First-principles data

Crystal  Symmetry  System  Theory  Work function [eV]
(100)-oriented orthorhombic copper germanium selenide surface  Imm2  6.1-Å-thick slab  PBE  5.1